Computed values

LaRh3B2 (space group P6/mmm), compare: mixture by LDA against the same mixture relaxed again => formation energy with respect to competing phases (LDA) -8 meV per atom
HfTaC2 (space group R-3m), compare: mixture by LDA against the same mixture relaxed again => formation energy with respect to competing phases (LDA) -14 meV per atom
NbRh6Be5 (space group Immm, no. 71), compare: mixture by LDA against the same mixture relaxed again => formation energy with respect to competing phases (LDA) 2 meV per atom
Ag6ZnAl (space group P-6m2, no. 187), compare: mixture by LDA against the same mixture relaxed again => formation energy with respect to competing phases (LDA) 23 meV per atom
Fe2CuGe2 (space group Pmma), compare: mixture by LDA against the same mixture relaxed again => formation energy with respect to competing phases (LDA) -142 meV per atom
ScBC (space group Cmcm, no. 63), compare: mixture by LDA against the same mixture relaxed again => formation energy with respect to competing phases (LDA) 131 meV per atom